{"compound": "In₃N₆Sc₂Y", "space_group": "Cm", "system": "neutral Sc vacancy (site 1 of 2), 24-atom cell", "method": "hybrid DFT (HSE06)", "computed widest gap near the Fermi level [eV]": 0.662, "computed gap between filled and empty levels [eV]": 0.000, "net spin moment of the cell [μB]": 3, "largest spin moment on one atom [μB]": 0.365}
{"compound": "Cu₂S₅Sb₂", "system": "Ti at the Sb position in a sheet, 1 in 8", "method": "DFT (r2SCAN)", "work function [eV]": 6.05}
{"compound": "C₂Ta₂V", "system": "(11-20) film, about 9 Å thick (on the ordered crystal's own axes), with Ti for the outermost Ta", "method": "DFT (r2SCAN)", "density of states within about 0.2 eV of the Fermi level [states/eV per atom]": 0.406}
{"compound": "hexagonal PdTe", "system": "Na at the Pd position, 1 in 16", "method": "optPBE-vdW", "remark": "doubtful: it includes the strain energy of another functional's geometry", "substitution energy [eV]": -0.33}
{"compound": "Cu₄Sn₂Sr", "space_group": "I4/mcm", "method": "hybrid DFT (HSE06)", "density of states within about 0.4 eV of the Fermi level [states/eV per atom]": 0.239}
{"compound": "Co₃Ge₂Ru₃Si₄", "space_group": "Amm2", "system": "neutral antisite Co on the Ru sublattice (next to 4 Co, 2 Ge, 2 Ru and 6 Si), 36-atom cell", "method": "hybrid DFT (HSE06)", "density of states within about 0.4 eV of the Fermi level [states/eV per atom]": 0.204, "spin polarisation near the Fermi level [%]": 28.44, "net spin moment of the cell [μB]": 11.13, "largest spin moment on one atom [μB]": 1.437}
{"compound": "Cu₄InLa₂Zn₃", "space_group": "P4̄m2", "system": "neutral Cu vacancy (site 3 of 3), 30-atom cell", "method": "WC", "density of states within about 0.4 eV of the Fermi level [states/eV per atom]": 0.678}
{"compound": "AgFe₂Pd₈", "system": "(100) film, about 13 Å thick (on the ordered crystal's own axes)", "method": "DFT (PBEsol)", "net moment [μB per atom]": 0.82}
{"compound": "(100) AuGe₂Zr₂ surface", "space_group": "P4/mbm", "system": "10.2 Å film", "method": "r2SCAN+SOC", "density of states within about 0.2 eV of the Fermi level [states/eV per atom]": 0.632}
{"compound": "GaIr₂SiSr₂", "space_group": "P4mm", "system": "neutral Ar at an interstitial site, 24-atom cell, from the pure elements", "method": "DFT (PBEsol)", "defect formation energy [eV]": 2.60}
{"compound": "SrMgAg", "space_group": "P4/nmm", "method": "OFR2", "density of states within about 0.2 eV of the Fermi level [states/eV per atom]": 0.679}
{"compound": "Co5InAl4", "space_group": "P4/mmm", "method": "PET-OMat-S (machine-learned potential)", "shear modulus (Hill average) [GPa]": 91.17, "Young's modulus (Hill average) [GPa]": 230.5, "elastic constant C11 [GPa]": 255.6, "elastic constant C12 [GPa]": 110.5, "elastic constant C13 [GPa]": 125.0, "elastic constant C33 [GPa]": 234.6}
{"compound": "AlB2-type B₂Zr", "system": "Na at the Zr position, 25% Na", "method": "hybrid DFT (HSE06)", "density of states within about 0.4 eV of the Fermi level [states/eV per atom]": 0.171}
{"compound": "Li₇O₆Ta", "space_group": "R3", "system": "Re at the Ta position, 1 in 4", "method": "DFT (r2SCAN)", "lattice constant a [Å]": 5.510, "lattice constant c [Å]": 14.54, "mean distance from the doped site to its 6 nearest neighbours [Å]": 1.993, "change in volume per atom [%]": -0.461}
{"compound": "CdHg4SeTe4", "space_group": "P1", "method": "DFT (LDA)", "volume [Å³ per atom]": 31.5}
{"compound": "BaRuP", "space_group": "P4/nmm", "method": "DFT (PBEsol)", "density of states within about 0.2 eV of the Fermi level [states/eV per atom]": 0.666}